Computed values

* Zr-Fe-Co compound Zr₃FeCo₈ (space group R3m): r²SCAN ρλ product along the least favorable axis 21.8 ×10⁻¹⁶ Ω m², transport spin polarization 42 %
* MnNi8 (space group I4/mmm): r²SCAN ρλ product along the least favorable axis 8.56 ×10⁻¹⁶ Ω m², transport spin polarization 69 %
* vanadium cobalt phosphide (VCoP) (space group Pnma): r²SCAN ρλ product along the least favorable axis 822 ×10⁻¹⁶ Ω m²
* Fe-Pd-Pt compound FePd₃Pt₂ (space group Cmmm): r²SCAN ρλ product along the least favorable axis 11.4 ×10⁻¹⁶ Ω m², transport spin polarization 29 %
* Mg-Ni-Cu compound Mg₅Ni₄Cu (space group P4/mmm): r²SCAN ρλ product along the least favorable axis 16.3 ×10⁻¹⁶ Ω m²
* zirconium aluminum sulfide (Zr₄Al₂S) (space group C2/m): r²SCAN ρλ product along the least favorable axis 24.2 ×10⁻¹⁶ Ω m²
* Ca-Cu-Au compound Ca₅CuAu₂ (space group Pbam): r²SCAN ρλ product along the least favorable axis 34.1 ×10⁻¹⁶ Ω m²
* Pt-Cu-Zn compound Pt₅CuZn₄ (space group P4/mmm): r²SCAN ρλ product along the least favorable axis 10.6 ×10⁻¹⁶ Ω m²